Computed values

According to r2SCAN+rVV10//rev-vdW-DF2, the surface reaction SiH3Cl* → SiH2Cl* + H* over PtSi(011), Si-terminated, axes b < a < c, with a preadsorbed Si density of 15.8 per nm² (periodic surface cell of 1.58 square nanometres) (remark: the same calculation in rev-vdW-DF2 missed its lab check on clean surfaces' barriers; the search may have missed a lower arrangement of the layer) has an activation barrier from the adsorbed reactant of 0.58 eV and an energy of the transition state relative to the gas-phase reactant of 0.20 eV.

According to RPBE//rev-vdW-DF2, the reaction Ru(C2H4)Cp(CO)2* → RuCp(CO)2* + C2H4* on Ru(0001) (remark: a ligand is bound by another atom than usual; an adsorbate's ring lies on the surface, and has nearly left its metal; the path may rise further; only an estimate, as no saddle converged) has an activation barrier from the adsorbed reactant of 0.79 eV.

At the r2SCAN+rVV10//rev-vdW-DF2 level, the dissociation of adsorbed CH3CH(CH3)OH into adsorbed CH3CH(CH3)O and H on the Rh(111) surface precovered with 1.9 MeCp ligands per nm² (periodic surface cell of 1.57 square nanometres) (remark: the same calculation in rev-vdW-DF2 missed its lab check on clean surfaces' barriers; the slab's lower magnetic state isn't used) shows an activation barrier from the adsorbed reactant of 0.63 eV.

At the r2SCAN+rVV10//rev-vdW-DF2 level, the reaction H2* → 2 H* on Al-terminated Al3Ti(110) precovered with 3.6 N(CH3)2 per nm² (1.4 nm² cell) (remark: the same calculation in rev-vdW-DF2 missed its lab check on clean surfaces' barriers; DFT didn't follow the whole path) shows an activation barrier from the adsorbed reactant of 0.51 eV, a reverse activation barrier from the separately adsorbed products of 1.24 eV and an energy of the transition state relative to the gas-phase reactant of 0.44 eV.

According to rev-vdW-DF2, the surface reaction CH3CCH_ads → CH3CC_ads + H_ads on RuAl(110), Al/Ru termination (remark: this method missed its lab check) has an activation barrier from the adsorbed reactant of 1.06 eV and an energy of the transition state relative to the gas-phase reactant of -1.98 eV.

According to r2SCAN+rVV10//rev-vdW-DF2, the reaction SiClF2* → SiF2* + Cl* on Si-terminated ZrSi2(021) (axes c < a < b) (remark: the same calculation in rev-vdW-DF2 missed its lab check) has an activation barrier from the adsorbed reactant of 0.67 eV.

According to RPBE//rev-vdW-DF2, the reaction Sc(Me-amd)Cp2* → Sc(cyclo[CCHCHCHCH])(Me-amd)(Cp)* + H* on Sc/Si-terminated ScSi(010) (axes c < a < b) (Me-amd: N,N'-dimethylacetamidinate) (remark: an adsorbate's ring lies on the surface, and has nearly left its metal) has an activation barrier from the adsorbed reactant of 0.95 eV.

According to r2SCAN+rVV10//rev-vdW-DF2, the formation of SiHI2* and H* from SiH2I2* on the Ni/Si-terminated NiSi(111) slab with Cl preadsorbed at an areal density of 6.9 nm⁻² (periodic surface cell of 1.16 square nanometres) (remark: the same calculation in rev-vdW-DF2 missed its lab check on clean surfaces' barriers; it may split as it lands) has an activation barrier from the adsorbed reactant of 0.82 eV.

At the rev-vdW-DF2 level, the forward step from cyclo[CH2CH2CH2CH2CH2]* to cyclo[CH2CH2CH2CH2CH]* + H* on the Al/Cu-terminated (101) surface of θ-CuAl2 (remark: this method missed its lab check) shows an activation barrier from the adsorbed reactant of 1.49 eV and an energy of the transition state relative to the gas-phase reactant of 1.11 eV.

At the r2SCAN+rVV10//rev-vdW-DF2 level, Ir(CH3C(O)CHC(CH2)O)(C2H4)2* → Ir(C2H4)2* + CH3C(O)CHC(CH2)O* on Ir(100) (remark: the same calculation in rev-vdW-DF2 missed its lab check; a bond is so stretched that an adsorbate may be little more than its pieces; the barrier may be too low, as DFT didn't follow the whole path) shows an activation barrier from the adsorbed reactant of 0.16 eV.

At the rev-vdW-DF2 level, the reaction cyclo[CH(Si)CHCHCHCH]* → (Cp)* + Si* on Si/Ti-terminated Ti5Si3(0001) (remark: this method missed its lab check; the program warned about an electronic state) shows an activation barrier from the adsorbed reactant of 0.05 eV.

At the r2SCAN+rVV10//rev-vdW-DF2 level, the reaction MoCp(CO)2(NO)* → Mo(cyclo[CCHCHCHCH])(CO)2(NO)* + H* on Mo(321) precovered with 6.6 CO per nm² (periodic surface cell of 1.67 square nanometres) (remark: the same calculation in rev-vdW-DF2 missed its lab check on clean surfaces' barriers) shows an activation barrier from the adsorbed reactant of 1.90 eV, an energy of the transition state relative to the gas-phase reactant of -3.61 eV and an energy of the transition state less that on the clean surface, both relative to the gas of 2.14 eV.

At the r2SCAN+rVV10//rev-vdW-DF2 level, the reaction NH2* → NH* + H* on Al-terminated D023-ZrAl3(110) (remark: the same calculation in rev-vdW-DF2 missed its lab check) shows an activation barrier from the adsorbed reactant of 1.49 eV.

At the r2SCAN+rVV10//rev-vdW-DF2 level, the reaction Ti(N(CH3)2)3(Cp)* → Ti(N(CH3)2)3* + (Cp)* on Si-terminated C54-TiSi2(111) precovered with 8.8 Si per nm² (periodic surface cell of 1.82 square nanometres) (remark: the same calculation in rev-vdW-DF2 missed its lab check on clean surfaces' barriers; the search may have missed a lower arrangement of the layer) shows an activation barrier from the adsorbed reactant of 1.56 eV, an energy of the transition state relative to the gas-phase reactant of -0.06 eV and an energy of the transition state less that on the clean surface, both relative to the gas of 0.02 eV.

At the RPBE//rev-vdW-DF2 level, SiH3Cl* → SiH2Cl* + H* on the Si-terminated tetragonal MoSi2(112) surface with 4.0 N(CH3)2/nm² preadsorbed (periodic surface cell of 1.24 square nanometres) (remark: the reactant is unbound in this method, so this means little) shows an activation barrier from the adsorbed reactant of 1.36 eV.

At the optB88-vdW//rev-vdW-DF2 level, the reaction NiCp(NO)* → Ni(Cp)* + NO* on Al-terminated Ni2Al3(10-11) (remark: the same calculation in rev-vdW-DF2 missed its lab check; it probably has a faster way to split; only an estimate, as no saddle converged; further bonds break past the saddle) shows an activation barrier from the adsorbed reactant of 0.36 eV and an energy of the transition state relative to the gas-phase reactant of -3.11 eV.

At the RPBE//rev-vdW-DF2 level, the reaction Ta((CH3)3CN)(N(CH3)2)2(NH2)* → Ta((CH3)3CN)(N(CH3)2)2* + NH2* on N-terminated ε-TaN(10-11) (remark: the barrier may be far too high, as the path may not begin at the reactant's lowest pose) shows an activation barrier from the adsorbed reactant of 1.12 eV.

At the rev-vdW-DF2 level, the reaction Hf(N(CH3)2)4(NH2)* → Hf(N(CH3)2)4(NH)* + H* on Hf/N-terminated HfN(100) (remark: this method missed its lab check) shows an activation barrier from the adsorbed reactant of 1.20 eV.

At the optB88-vdW//rev-vdW-DF2 level, the reaction CoCp(CO)2* → CoCp(CO)* + CO* on Co/Si-terminated CoSi(100) precovered with 6.4 Cl per nm² (periodic surface cell of 1.56 square nanometres) (remark: the same calculation in rev-vdW-DF2 missed its lab check on clean surfaces' barriers; the surface itself rearranges; the layer rearranges into a higher form than its reference, and a lower one may exist; the barrier may be too high, as the path starts above the reactants' lowest state) shows an activation barrier from the adsorbed reactant of 1.12 eV.

At the RPBE//rev-vdW-DF2 level, the reaction W((CH3)3CN)2(N(CH3)2)2* → W((CH3)3CN)2(N(CH3)2)* + N(CH3)2* on Si-terminated tetragonal WSi2(112) (remark: the saddle has no imaginary mode on a rigid slab; the surface itself rearranges; the barrier may be too low, as DFT didn't follow the whole path) shows an activation barrier from the adsorbed reactant of 0.21 eV and an energy of the transition state relative to the gas-phase reactant of 0.18 eV.